amorphous InGaZnO4 of low density (5.53 g/cm³), Zn atom (bonded to 5 O at 1.90 to 2.27 Å), defect-free, quenched sample 4 by HSE06 on r²SCAN geometries (remark: such values missed their lab check; a learned potential made the glass) => ⁶⁷Zn NMR quadrupolar coupling parameter C_Q -22.4 MHz